Relaxed structures from a DFT study of these cases:
- a 2-atom Mn cluster on monolayer MoSe2
- a single Mn adatom on monolayer MoSe2
- a 3-atom Mn cluster on monolayer MoSe2
- a 4-atom Mn cluster on monolayer MoSe2
- a 5-atom Mn cluster on monolayer MoSe2
- a 6-atom Mn cluster on monolayer MoSe2

They can include metastable forms and reference structures, such as a clean host or a free molecule. Learned potentials proposed many of the starting structures, and made any amorphous part.

A slab (Mn3Mo16Se32, net moment 15 μB), relaxed in r2SCAN+rVV10:
51
Lattice="13.2152 0 0 6.6076 11.4447 0 0 0 21.8" pbc="T T F"
Se 11.563 0.949 2.003
Se 1.637 0.96 1.982
Se 4.955 0.954 2.001
Se 8.275 0.959 1.983
Se 3.291 3.825 1.983
Se 6.62 3.825 1.983
Se 9.907 3.812 2.01
Se 13.22 3.812 2.01
Se 4.956 6.675 1.999
Se 8.255 6.678 2.003
Se 11.563 6.681 2.01
Se 14.871 6.678 2.003
Se 6.608 9.537 1.998
Se 9.909 9.521 1.982
Se 13.218 9.521 1.983
Se 16.518 9.538 1.999
Mo 4.955 2.916 3.625
Mo 9.864 11.417 3.625
Mo 13.263 11.417 3.625
Mo 1.671 2.85 3.656
Mo 8.241 2.851 3.656
Mo 11.563 2.854 3.662
Mo 3.308 5.724 3.658
Mo 6.603 5.724 3.658
Mo 9.905 5.726 3.662
Mo 13.221 5.726 3.662
Mo 4.956 8.584 3.654
Mo 8.256 8.586 3.657
Mo 11.563 8.605 3.656
Mo 14.871 8.586 3.658
Mo 6.608 11.44 3.657
Mo 16.519 11.44 3.658
Se 1.651 0.948 5.343
Se 8.261 0.948 5.342
Se 11.564 0.948 5.317
Se 4.955 0.953 5.273
Se 3.309 3.819 5.343
Se 6.603 3.819 5.342
Se 9.908 3.813 5.313
Se 13.219 3.813 5.313
Se 4.956 6.685 5.32
Se 8.255 6.679 5.317
Se 11.563 6.68 5.313
Se 14.871 6.678 5.317
Se 6.601 9.533 5.319
Se 9.905 9.539 5.343
Se 13.221 9.539 5.343
Se 16.526 9.533 5.32
Mn 3.537 0.134 7.274
Mn 6.373 0.135 7.274
Mn 4.955 2.59 7.274

A slab (Mn3Mo16Se32, net moment 15 μB), relaxed in r2SCAN+rVV10:
51
Lattice="13.2152 0 0 6.6076 11.4447 0 0 0 21.8" pbc="T T F"
Se 1.656 0.937 1.982
Se 11.56 0.938 1.983
Se 4.954 0.954 1.997
Se 8.262 0.955 1.998
Se 3.319 3.821 1.983
Se 6.608 3.811 2.004
Se 9.896 3.82 1.983
Se 13.214 3.814 1.999
Se 4.951 6.673 2.01
Se 8.263 6.673 2.009
Se 11.551 6.687 1.983
Se 14.879 6.686 1.983
Se 6.607 9.542 2.009
Se 9.915 9.539 2.003
Se 13.215 9.536 1.998
Se 16.515 9.54 2.004
Mo 1.697 2.835 3.625
Mo 11.518 2.835 3.626
Mo 13.215 5.775 3.625
Mo 3.308 0.003 3.658
Mo 6.608 0.001 3.652
Mo 9.908 0.003 3.659
Mo 13.216 0.021 3.655
Mo 4.955 2.856 3.658
Mo 8.26 2.857 3.659
Mo 6.608 5.716 3.663
Mo 9.93 5.712 3.655
Mo 16.502 5.712 3.657
Mo 8.265 8.587 3.661
Mo 11.568 8.586 3.658
Mo 14.863 8.586 3.658
Mo 18.165 8.587 3.663
Se 4.964 0.949 5.32
Se 8.251 0.949 5.32
Se 1.658 0.957 5.34
Se 11.558 0.956 5.341
Se 3.303 3.808 5.34
Se 6.607 3.81 5.318
Se 9.911 3.809 5.341
Se 13.216 3.814 5.28
Se 4.952 6.674 5.314
Se 8.264 6.674 5.313
Se 11.568 6.68 5.34
Se 14.861 6.679 5.341
Se 6.608 9.542 5.313
Se 9.915 9.54 5.317
Se 13.216 9.547 5.32
Se 16.514 9.539 5.318
Mn 11.79 2.995 7.289
Mn 14.626 2.998 7.303
Mn 13.21 5.452 7.295

A slab (Mn3Mo16Se32, net moment 3 μB), relaxed in r2SCAN+rVV10:
51
Lattice="13.2152 0 0 6.6076 11.4447 0 0 0 21.8" pbc="T T F"
Se 4.986 0.937 2.038
Se 1.665 0.956 1.986
Se 8.252 0.953 2.01
Se 11.558 0.951 1.974
Se 3.314 3.821 1.998
Se 6.602 3.81 1.99
Se 9.903 3.807 1.976
Se 13.224 3.825 1.986
Se 4.948 6.674 1.99
Se 8.25 6.671 1.966
Se 11.564 6.665 1.968
Se 14.867 6.711 2.038
Se 6.596 9.534 1.977
Se 9.902 9.544 1.968
Se 13.224 9.543 2.048
Se 16.515 9.531 2.01
Mo 0.003 0.004 3.632
Mo 9.917 0.003 3.645
Mo 1.658 2.864 3.648
Mo 11.568 2.862 3.632
Mo 6.61 5.724 3.642
Mo 9.903 5.721 3.625
Mo 8.254 8.577 3.625
Mo 11.51 8.553 3.633
Mo 6.649 0.001 3.695
Mo 4.963 2.879 3.664
Mo 8.254 2.878 3.651
Mo 3.322 5.72 3.664
Mo 13.188 5.723 3.654
Mo 4.968 8.571 3.651
Mo 14.889 8.619 3.695
Mo 9.899 11.42 3.654
Se 1.642 0.952 5.3
Se 4.926 0.97 5.332
Se 11.583 0.965 5.289
Se 3.301 3.813 5.318
Se 6.615 3.833 5.315
Se 9.922 3.829 5.29
Se 13.209 3.807 5.3
Se 14.866 6.643 5.332
Se 4.975 6.673 5.315
Se 8.26 6.676 5.29
Se 11.529 6.655 5.306
Se 6.625 9.539 5.29
Se 9.876 9.518 5.306
Se 8.351 1.013 5.369
Se 16.616 9.586 5.369
Se 13.058 9.446 5.483
Mn 14.851 8.719 6.916
Mn 13.324 11.363 6.914
Mn 14.437 10.247 8.992

A slab (Mn3Mo16Se32, net moment 3 μB), relaxed in r2SCAN+rVV10:
51
Lattice="13.2152 0 0 6.6076 11.4447 0 0 0 21.8" pbc="T T F"
Se 4.954 0.943 1.969
Se 8.27 0.949 1.964
Se 1.654 0.993 2.041
Se 11.571 0.952 1.987
Se 3.293 3.821 2.049
Se 6.616 3.823 1.967
Se 9.924 3.811 1.974
Se 13.22 3.809 2.015
Se 4.922 6.654 2.041
Se 8.246 6.678 1.983
Se 11.573 6.671 1.977
Se 14.875 6.675 2.018
Se 6.598 9.543 1.991
Se 9.904 9.547 1.983
Se 13.225 9.528 1.975
Se 16.524 9.531 1.987
Mo 9.91 0.001 3.639
Mo 5.005 2.833 3.633
Mo 8.264 2.855 3.623
Mo 9.909 5.724 3.63
Mo 8.254 8.587 3.645
Mo 11.561 8.585 3.632
Mo 13.224 11.443 3.623
Mo 11.549 2.847 3.651
Mo 14.847 2.9 3.701
Mo 6.622 5.698 3.653
Mo 13.21 5.724 3.651
Mo 16.476 5.718 3.703
Mo 14.873 8.604 3.653
Mo 18.165 8.603 3.659
Mo 9.94 11.444 3.653
Mo 19.803 11.44 3.659
Se 1.652 0.913 5.33
Se 4.99 0.933 5.304
Se 11.544 0.948 5.313
Se 8.26 0.955 5.287
Se 6.643 3.796 5.305
Se 9.892 3.816 5.29
Se 4.991 6.696 5.332
Se 8.272 6.675 5.298
Se 11.539 6.689 5.289
Se 6.611 9.536 5.315
Se 9.918 9.528 5.299
Se 13.205 9.554 5.291
Se 16.516 9.558 5.314
Se 13.11 3.863 5.376
Se 14.772 6.742 5.378
Se 3.463 3.722 5.487
Mn 14.873 2.982 6.897
Mn 16.416 5.656 6.895
Mn 15.504 4.401 8.997

A slab (Mn3Mo16Se32, net moment 3 μB), relaxed in r2SCAN+rVV10:
51
Lattice="13.2152 0 0 6.6076 11.4447 0 0 0 21.8" pbc="T T F"
Se 4.966 0.96 1.905
Se 9.891 3.833 1.948
Se 13.278 3.801 1.898
Se 4.972 6.681 1.949
Se 8.243 6.682 1.881
Se 11.576 6.677 1.851
Se 14.903 6.665 1.871
Se 16.562 9.485 1.917
Se 9.899 9.562 1.872
Se 13.257 9.554 1.877
Se 1.604 0.96 1.989
Se 8.345 0.96 2.049
Se 3.302 3.78 1.95
Se 6.644 3.785 1.951
Se 6.564 9.556 1.977
Se 11.505 0.972 2.275
Mo 13.246 5.743 3.518
Mo 9.909 5.773 3.538
Mo 8.275 8.571 3.544
Mo 11.577 8.591 3.502
Mo 3.32 0 3.564
Mo 1.659 2.87 3.638
Mo 4.975 2.85 3.595
Mo 11.591 3.119 3.644
Mo 3.313 5.705 3.575
Mo 6.621 5.707 3.585
Mo 14.877 8.543 3.553
Mo 13.2 11.436 3.565
Mo 8.27 2.932 3.688
Mo 4.948 8.549 3.652
Mo 6.665 11.384 3.707
Mo 16.433 11.188 3.764
Se 4.96 0.933 5.232
Se 8.278 6.692 5.212
Se 11.587 6.725 5.163
Se 14.859 6.653 5.204
Se 9.955 9.514 5.18
Se 13.193 9.505 5.184
Se 1.775 0.924 5.339
Mn 10.351 1.665 5.336
Se 3.334 3.817 5.256
Se 6.584 3.836 5.289
Se 13.288 3.998 5.333
Se 4.967 6.614 5.256
Se 6.714 9.401 5.329
Se 8.115 0.887 5.369
Se 9.881 4.023 5.354
Se 16.422 9.288 5.41
Mn 12.744 1.7 5.864
Mn 18.171 10.877 6.035
Se 11.188 1.171 7.635

A slab (Mn3Mo16Se32, net moment 13 μB), relaxed in PBEsol:
51
Lattice="13.0708 0 0 6.5354 11.3196 0 0 0 21.5617" pbc="T T F"
Se 4.902 0.943 1.931
Se 1.603 0.952 1.924
Se 8.2 0.952 1.924
Se 3.244 3.795 1.925
Se 6.559 3.795 1.924
Se 9.796 9.402 1.924
Se 13.078 9.402 1.925
Se 11.437 0.933 1.966
Se 9.801 3.772 1.971
Se 13.073 3.772 1.971
Se 4.902 6.607 1.96
Se 8.16 6.608 1.966
Se 11.437 6.606 1.971
Se 14.714 6.608 1.966
Se 6.532 9.431 1.96
Se 16.342 9.431 1.96
Mo 1.661 2.814 3.618
Mo 8.143 2.815 3.618
Mo 11.437 2.818 3.627
Mo 4.902 2.908 3.561
Mo 3.279 5.658 3.624
Mo 6.524 5.658 3.623
Mo 9.793 5.666 3.627
Mo 13.081 5.666 3.627
Mo 4.902 8.49 3.628
Mo 8.165 8.501 3.623
Mo 11.437 8.521 3.618
Mo 14.708 8.501 3.624
Mo 6.543 11.311 3.623
Mo 9.735 11.281 3.561
Mo 13.138 11.281 3.561
Mo 16.331 11.311 3.623
Se 4.901 0.943 5.076
Se 1.643 0.947 5.332
Se 8.16 0.947 5.332
Se 11.437 0.932 5.288
Se 3.269 3.763 5.332
Se 6.534 3.763 5.332
Se 9.796 3.769 5.277
Se 13.078 3.769 5.277
Se 4.902 6.607 5.298
Se 8.159 6.609 5.288
Se 11.437 6.612 5.277
Se 14.715 6.609 5.288
Se 6.532 9.431 5.298
Se 9.811 9.439 5.332
Se 13.063 9.439 5.332
Se 16.342 9.431 5.298
Mn 3.566 0.173 6.932
Mn 6.237 0.173 6.931
Mn 4.902 2.486 6.93

A slab (Mn3Mo16Se32, net moment 15 μB), relaxed in rev-vdW-DF2:
51
Lattice="13.2148 0 0 6.6074 11.4444 0 0 0 21.7994" pbc="T T F"
Se 11.563 0.947 1.992
Se 1.632 0.96 1.961
Se 4.956 0.954 1.981
Se 8.279 0.959 1.961
Se 3.289 3.829 1.961
Se 6.623 3.829 1.961
Se 9.907 3.812 1.997
Se 13.219 3.812 1.997
Se 4.956 6.675 1.986
Se 8.253 6.679 1.992
Se 11.563 6.681 1.997
Se 14.873 6.679 1.992
Se 6.608 9.537 1.986
Se 9.906 9.517 1.961
Se 13.22 9.517 1.961
Se 16.518 9.537 1.986
Mo 4.955 2.931 3.618
Mo 9.851 11.41 3.619
Mo 13.275 11.409 3.619
Mo 1.675 2.848 3.654
Mo 8.236 2.848 3.654
Mo 11.563 2.852 3.664
Mo 3.309 5.721 3.66
Mo 6.602 5.721 3.66
Mo 9.904 5.727 3.664
Mo 13.222 5.727 3.664
Mo 4.956 8.583 3.656
Mo 8.257 8.589 3.66
Mo 11.563 8.61 3.654
Mo 14.869 8.589 3.66
Mo 6.611 11.44 3.66
Mo 16.515 11.44 3.66
Se 4.956 0.954 5.222
Se 11.563 0.947 5.335
Se 9.905 3.812 5.328
Se 13.22 3.812 5.328
Se 4.956 6.685 5.339
Se 8.254 6.679 5.335
Se 11.563 6.682 5.328
Se 14.873 6.679 5.335
Se 6.6 9.533 5.339
Se 16.526 9.533 5.339
Se 1.654 0.95 5.367
Se 8.257 0.95 5.367
Se 3.308 3.815 5.367
Se 6.603 3.815 5.367
Se 9.909 9.54 5.367
Se 13.217 9.54 5.367
Mn 3.563 0.151 7.216
Mn 6.346 0.151 7.217
Mn 4.955 2.561 7.216

A slab (Mn3Mo16Se32, net moment 3 μB), relaxed in PBEsol:
51
Lattice="13.0708 0 0 6.5354 11.3196 0 0 0 21.5617" pbc="T T F"
Se 11.44 0.945 1.923
Se 1.656 0.953 1.948
Se 9.793 3.758 1.924
Se 13.09 3.788 1.948
Se 8.153 6.594 1.919
Se 11.441 6.576 1.907
Se 6.517 9.431 1.924
Se 9.782 9.45 1.907
Se 4.931 0.933 1.989
Se 8.153 0.937 1.961
Se 3.285 3.783 1.976
Se 6.524 3.763 1.951
Se 4.887 6.598 1.951
Se 14.71 6.634 1.989
Se 13.089 9.443 2.009
Se 16.325 9.422 1.961
Mo 0.006 0 3.589
Mo 9.81 0.004 3.587
Mo 1.643 2.835 3.621
Mo 4.917 2.832 3.643
Mo 8.164 2.84 3.612
Mo 11.44 2.835 3.59
Mo 3.278 5.672 3.643
Mo 6.534 5.659 3.606
Mo 9.797 5.652 3.576
Mo 13.055 5.675 3.616
Mo 11.368 8.45 3.562
Mo 4.907 8.48 3.612
Mo 8.16 8.488 3.576
Mo 9.808 11.298 3.616
Mo 6.558 0.021 3.665
Mo 14.734 8.499 3.665
Se 11.458 0.956 5.249
Se 8.174 6.606 5.246
Se 1.628 0.935 5.268
Se 4.882 0.95 5.343
Se 8.269 0.995 5.332
Se 3.269 3.774 5.295
Se 6.551 3.789 5.292
Se 9.814 3.79 5.255
Se 13.061 3.772 5.268
Se 4.923 6.609 5.292
Se 11.398 6.587 5.263
Se 14.7 6.583 5.343
Se 6.555 9.434 5.255
Se 9.769 9.407 5.263
Se 16.433 9.493 5.332
Se 12.893 9.33 5.354
Mn 14.66 8.717 6.698
Mn 13.245 11.167 6.699
Mn 14.309 10.147 8.553

A slab (Mn3Mo16Se32, net moment 3 μB), relaxed in rev-vdW-DF2:
51
Lattice="13.2148 0 0 6.6074 11.4444 0 0 0 21.7994" pbc="T T F"
Se 11.565 6.653 1.942
Se 9.892 9.55 1.942
Se 4.979 0.944 2.014
Se 1.67 0.961 1.979
Se 8.247 0.951 1.989
Se 11.566 0.956 1.954
Se 3.317 3.823 2.002
Se 6.598 3.807 1.982
Se 9.902 3.802 1.96
Se 13.23 3.827 1.979
Se 4.944 6.671 1.982
Se 8.245 6.668 1.955
Se 14.87 6.701 2.014
Se 6.592 9.535 1.96
Se 13.229 9.545 2.034
Se 16.51 9.527 1.989
Mo 0.004 0.001 3.633
Mo 9.92 0.005 3.627
Mo 11.566 2.864 3.633
Mo 6.606 5.721 3.649
Mo 9.906 5.716 3.622
Mo 11.498 8.546 3.608
Mo 8.252 8.582 3.622
Mo 6.629 0.022 3.694
Mo 1.659 2.865 3.66
Mo 4.969 2.865 3.678
Mo 8.256 2.872 3.654
Mo 3.314 5.732 3.678
Mo 13.196 5.736 3.655
Mo 4.963 8.575 3.654
Mo 14.896 8.591 3.694
Mo 9.914 11.421 3.655
Se 1.646 0.946 5.318
Se 11.582 0.965 5.302
Se 3.305 3.815 5.341
Se 6.62 3.828 5.34
Se 9.922 3.83 5.308
Se 13.205 3.813 5.318
Se 4.973 6.68 5.34
Se 8.263 6.678 5.301
Se 11.527 6.662 5.317
Se 6.626 9.538 5.308
Se 9.881 9.513 5.317
Se 4.935 0.962 5.378
Se 8.352 1.002 5.379
Se 14.863 6.654 5.379
Se 13.059 9.447 5.408
Se 16.606 9.593 5.379
Mn 14.823 8.806 6.822
Mn 13.387 11.294 6.822
Mn 14.437 10.242 8.729

A slab (Mn4Mo16Se32), relaxed in r2SCAN+rVV10:
52
Lattice="13.2152 0 0 6.6076 11.4447 0 0 0 21.8" pbc="T T F"
Se 4.952 0.95 2.012
Se 11.555 0.949 2.005
Se 1.661 0.952 2.003
Se 8.265 0.951 2.014
Se 3.302 3.808 1.994
Se 6.608 3.813 2.001
Se 9.918 3.81 1.998
Se 13.213 3.813 1.998
Se 4.952 6.664 1.983
Se 8.265 6.66 1.984
Se 11.568 6.678 1.991
Se 14.861 6.676 1.991
Se 13.215 9.534 2.003
Se 6.608 9.554 2.01
Se 9.929 9.552 1.975
Se 16.5 9.552 1.97
Mo 6.608 5.718 3.646
Mo 9.927 5.714 3.647
Mo 16.505 5.712 3.644
Mo 8.311 8.578 3.613
Mo 18.113 8.587 3.613
Mo 13.215 0.044 3.665
Mo 4.952 2.865 3.663
Mo 8.263 2.868 3.664
Mo 11.565 2.862 3.656
Mo 14.863 2.868 3.654
Mo 13.213 5.725 3.654
Mo 11.557 8.58 3.656
Mo 14.874 8.582 3.653
Mo 9.905 11.424 3.666
Mo 13.214 11.436 3.663
Mo 16.525 11.418 3.667
Se 1.677 0.979 5.347
Se 4.959 0.951 5.315
Se 8.255 0.95 5.314
Se 3.298 3.821 5.314
Se 6.608 3.827 5.326
Se 9.918 3.821 5.317
Se 13.213 3.822 5.315
Se 4.929 6.688 5.301
Se 8.285 6.685 5.309
Se 11.571 6.674 5.313
Se 14.861 6.675 5.308
Se 6.61 9.523 5.341
Se 9.898 9.523 5.345
Se 13.216 9.524 5.313
Se 16.53 9.526 5.349
Se 11.541 0.97 5.353
Mn 13.222 0.025 7.114
Mn 6.603 6.881 7.383
Mn 8.02 9.18 7.547
Mn 18.413 9.19 7.544

A slab (Mn4Mo16Se32, net moment 10 μB), relaxed in r2SCAN+rVV10:
52
Lattice="13.2152 0 0 6.6076 11.4447 0 0 0 21.8" pbc="T T F"
Se 11.559 0.946 1.992
Se 1.634 0.966 1.99
Se 4.955 0.953 2.036
Se 8.26 0.951 1.995
Se 3.316 3.819 1.998
Se 6.605 3.817 1.995
Se 9.908 3.813 1.989
Se 13.222 3.822 1.989
Se 4.955 6.68 2.001
Se 8.25 6.676 1.992
Se 11.573 6.678 1.989
Se 14.883 6.685 2.002
Se 6.593 9.529 1.966
Se 9.913 9.515 1.99
Se 13.225 9.546 1.998
Se 16.522 9.534 2.001
Mo 8.241 2.851 3.641
Mo 11.57 2.864 3.642
Mo 14.871 2.885 3.65
Mo 9.917 5.726 3.642
Mo 13.222 5.726 3.65
Mo 8.221 8.593 3.64
Mo 11.586 8.575 3.65
Mo 6.597 11.407 3.64
Mo 9.865 11.418 3.638
Mo 4.964 2.893 3.665
Mo 3.314 5.724 3.662
Mo 6.598 5.728 3.656
Mo 4.965 8.589 3.656
Mo 14.874 8.591 3.662
Mo 13.247 11.436 3.665
Mo 16.519 11.434 3.656
Se 1.623 0.972 5.305
Se 8.287 0.978 5.346
Se 11.571 0.951 5.298
Se 3.304 3.828 5.344
Se 6.642 3.827 5.346
Se 9.915 3.817 5.289
Se 13.207 3.826 5.305
Se 4.956 6.685 5.322
Se 8.261 6.684 5.298
Se 11.569 6.664 5.305
Se 14.87 6.678 5.318
Se 9.913 9.504 5.305
Se 13.226 9.53 5.344
Se 16.527 9.533 5.322
Se 4.879 0.91 5.392
Se 6.62 9.544 5.359
Mn 6.637 0.253 7.171
Mn 5.191 2.759 7.173
Mn 8.593 10.683 7.271
Mn 4.172 0.5 8.062

A slab (Mn4Mo16Se32, net moment 10 μB), relaxed in r2SCAN+rVV10:
52
Lattice="13.2152 0 0 6.6076 11.4447 0 0 0 21.8" pbc="T T F"
Se 3.264 3.82 1.893
Se 1.655 0.983 2.018
Se 4.964 0.981 2.01
Se 8.277 0.957 1.97
Se 11.577 0.959 1.982
Se 6.595 3.801 2.002
Se 9.918 3.825 1.995
Se 13.237 3.813 2.008
Se 4.937 6.666 2.041
Se 8.228 6.663 2.032
Se 11.555 6.668 1.999
Se 14.897 6.667 2.023
Se 6.624 9.546 1.984
Se 9.904 9.536 2.002
Se 13.21 9.519 1.959
Se 16.522 9.545 1.968
Mo 9.923 0.003 3.634
Mo 8.29 2.835 3.644
Mo 4.841 2.964 3.625
Mo 14.868 8.632 3.639
Mo 18.169 8.648 3.638
Mo 9.902 11.438 3.649
Mo 13.271 11.397 3.627
Mo 1.71 2.905 3.677
Mo 11.566 2.853 3.653
Mo 3.314 5.594 3.653
Mo 6.58 5.676 3.672
Mo 9.912 5.713 3.668
Mo 13.201 5.714 3.653
Mo 8.243 8.598 3.669
Mo 11.57 8.582 3.653
Mo 19.811 11.442 3.652
Se 4.995 0.969 5.237
Se 8.284 0.936 5.296
Se 1.648 0.96 5.322
Se 11.558 0.954 5.307
Se 6.594 3.725 5.337
Se 9.92 3.801 5.315
Se 13.214 3.816 5.315
Se 8.25 6.67 5.333
Se 11.564 6.676 5.315
Se 14.864 6.693 5.274
Se 9.918 9.543 5.315
Se 13.217 9.533 5.321
Se 6.6 9.556 5.325
Se 16.516 9.563 5.306
Se 4.922 6.776 5.396
Se 3.327 3.744 5.532
Mn 6.415 5.612 7.069
Mn 16.538 5.868 7.109
Mn 3.46 1.509 7.326
Mn 4.616 3.822 8.038

A slab (Mn4Mo16Se32, net moment 20 μB), relaxed in r2SCAN+rVV10:
52
Lattice="13.2152 0 0 6.6076 11.4447 0 0 0 21.8" pbc="T T F"
Se 1.658 0.956 1.988
Se 4.955 0.956 2.013
Se 8.264 0.955 2.014
Se 11.556 0.954 1.987
Se 3.305 3.808 1.984
Se 6.61 3.821 2.009
Se 9.909 3.808 1.986
Se 13.215 3.814 1.982
Se 4.958 6.677 1.987
Se 8.26 6.677 1.988
Se 11.569 6.682 1.987
Se 14.863 6.68 1.983
Se 6.609 9.538 1.988
Se 9.907 9.534 2.005
Se 13.215 9.536 2.013
Se 16.526 9.538 2.009
Mo 13.21 0.023 3.635
Mo 11.561 2.859 3.642
Mo 14.865 2.863 3.642
Mo 6.607 5.738 3.649
Mo 9.93 5.706 3.634
Mo 13.216 5.72 3.641
Mo 16.499 5.71 3.633
Mo 4.969 8.576 3.649
Mo 8.247 8.576 3.648
Mo 3.292 0.001 3.66
Mo 6.608 0 3.668
Mo 9.923 0.006 3.666
Mo 4.946 2.871 3.662
Mo 8.271 2.868 3.664
Mo 11.558 8.572 3.662
Mo 14.871 8.57 3.66
Se 1.644 0.969 5.31
Se 4.951 0.956 5.319
Se 8.26 0.955 5.326
Se 11.569 0.971 5.319
Se 3.287 3.816 5.313
Se 6.607 3.828 5.338
Se 9.929 3.81 5.319
Se 13.213 3.814 5.298
Se 4.929 6.662 5.345
Se 8.288 6.661 5.346
Se 11.573 6.66 5.309
Se 14.859 6.662 5.312
Se 9.9 9.532 5.338
Se 13.216 9.533 5.319
Se 16.529 9.53 5.337
Se 6.608 9.568 5.348
Mn 6.604 5.994 7.291
Mn 5.2 8.436 7.308
Mn 8.014 8.435 7.313
Mn 6.601 7.604 9.445

A slab (Mn4Mo16Se32, net moment 20 μB), relaxed in r2SCAN+rVV10:
52
Lattice="13.2152 0 0 6.6076 11.4447 0 0 0 21.8" pbc="T T F"
Se 1.648 0.95 2.004
Se 4.957 0.952 2.015
Se 8.263 0.954 2.004
Se 11.568 0.957 1.991
Se 3.304 3.816 2.013
Se 6.612 3.819 2.015
Se 9.906 3.816 1.986
Se 13.222 3.813 1.985
Se 4.96 6.681 2.009
Se 8.256 6.673 1.99
Se 11.559 6.674 1.982
Se 14.871 6.671 1.983
Se 6.611 9.537 1.995
Se 9.91 9.541 1.99
Se 13.211 9.543 1.983
Se 16.519 9.536 1.99
Mo 11.56 2.89 3.637
Mo 9.909 5.721 3.644
Mo 13.213 5.723 3.638
Mo 8.275 8.569 3.643
Mo 11.563 8.58 3.639
Mo 14.843 8.57 3.634
Mo 16.529 11.439 3.642
Mo 4.958 2.862 3.67
Mo 8.271 2.869 3.664
Mo 14.856 2.863 3.661
Mo 6.619 5.727 3.667
Mo 16.509 5.731 3.662
Mo 18.172 8.598 3.652
Mo 9.908 11.434 3.662
Mo 13.219 11.431 3.662
Mo 19.816 11.435 3.651
Se 1.646 0.949 5.335
Se 4.957 0.946 5.319
Se 8.272 0.947 5.338
Se 11.566 0.987 5.337
Se 3.298 3.817 5.318
Se 6.612 3.815 5.325
Se 9.917 3.833 5.319
Se 13.208 3.834 5.308
Se 4.954 6.684 5.335
Se 8.278 6.671 5.321
Se 11.564 6.676 5.295
Se 14.847 6.674 5.31
Se 9.924 9.523 5.311
Se 13.202 9.522 5.312
Se 16.485 9.525 5.334
Se 6.633 9.526 5.355
Mn 18.131 8.909 7.315
Mn 16.728 11.329 7.255
Mn 19.513 11.307 7.339
Mn 18.027 10.536 9.456

A slab (Mn4Mo16Se32, net moment 8 μB), relaxed in r2SCAN+rVV10:
52
Lattice="13.2152 0 0 6.6076 11.4447 0 0 0 21.8" pbc="T T F"
Se 1.649 0.955 2.012
Se 4.951 0.959 1.998
Se 8.264 0.953 1.996
Se 11.56 0.955 2.007
Se 3.305 3.806 1.999
Se 6.613 3.812 1.982
Se 9.914 3.812 1.996
Se 13.216 3.799 1.981
Se 4.964 6.679 1.999
Se 8.252 6.678 1.999
Se 11.55 6.68 1.981
Se 14.886 6.665 1.995
Se 6.606 9.539 2.012
Se 9.905 9.541 2
Se 13.205 9.546 1.981
Se 16.534 9.545 1.982
Mo 6.605 0.013 3.648
Mo 9.899 5.718 3.648
Mo 13.199 5.703 3.616
Mo 11.557 8.587 3.644
Mo 14.876 8.607 3.617
Mo 3.306 0.002 3.666
Mo 13.209 0.003 3.668
Mo 4.978 2.872 3.652
Mo 8.257 2.863 3.652
Mo 11.565 2.866 3.659
Mo 14.856 2.874 3.661
Mo 3.339 5.702 3.652
Mo 6.609 5.698 3.652
Mo 8.259 8.58 3.666
Mo 18.154 8.587 3.661
Mo 16.516 11.441 3.66
Se 1.647 0.957 5.32
Se 4.964 0.964 5.313
Se 8.258 0.963 5.312
Se 11.557 0.958 5.323
Se 6.617 3.81 5.33
Se 9.903 3.812 5.312
Se 13.223 3.838 5.34
Se 8.255 6.664 5.313
Se 11.555 6.66 5.312
Se 14.853 6.684 5.314
Se 6.603 9.54 5.32
Se 9.921 9.532 5.331
Se 16.503 9.519 5.34
Se 13.226 9.552 5.312
Se 3.307 3.794 5.351
Se 4.975 6.684 5.351
Mn 16.492 5.737 7.063
Mn 12.446 8.072 7.439
Mn 13.79 5.716 7.529
Mn 15.159 8.086 7.531

A slab (Mn4Mo16Se32, net moment 8 μB), relaxed in r2SCAN+rVV10:
52
Lattice="13.2152 0 0 6.6076 11.4447 0 0 0 21.8" pbc="T T F"
Se 8.257 0.949 2.01
Se 1.637 0.964 1.99
Se 4.939 0.982 1.958
Se 11.569 0.953 2.001
Se 3.3 3.815 1.999
Se 6.597 3.815 1.998
Se 9.912 3.82 2.002
Se 13.218 3.82 2.002
Se 14.87 6.649 1.969
Se 4.949 6.668 1.996
Se 8.256 6.66 1.988
Se 11.575 6.675 1.996
Se 6.593 9.541 1.988
Se 9.923 9.541 2.005
Se 16.523 9.53 2.003
Se 13.257 9.56 2.027
Mo 3.308 0.055 3.63
Mo 8.225 8.562 3.625
Mo 11.604 8.567 3.643
Mo 6.539 0.066 3.658
Mo 4.944 2.856 3.658
Mo 8.25 2.869 3.654
Mo 11.57 2.863 3.658
Mo 14.868 2.867 3.659
Mo 6.595 5.719 3.655
Mo 9.915 5.736 3.655
Mo 13.237 5.727 3.661
Mo 16.503 5.72 3.658
Mo 14.907 8.497 3.659
Mo 4.957 8.564 3.656
Mo 6.614 11.442 3.658
Mo 16.536 11.44 3.659
Se 1.637 0.967 5.334
Se 8.263 0.958 5.302
Se 11.563 0.957 5.315
Se 3.301 3.822 5.319
Se 6.602 3.816 5.315
Se 9.909 3.814 5.308
Se 13.217 3.818 5.315
Se 4.946 6.664 5.319
Se 8.253 6.661 5.329
Se 11.575 6.66 5.343
Se 6.595 9.531 5.333
Se 9.905 9.544 5.261
Se 16.527 9.527 5.31
Se 13.266 9.557 5.327
Se 4.938 0.978 5.371
Se 14.874 6.646 5.354
Mn 11.476 8.709 7.071
Mn 8.483 8.676 7.19
Mn 9.906 11.227 7.179
Mn 10.059 9.471 9.171
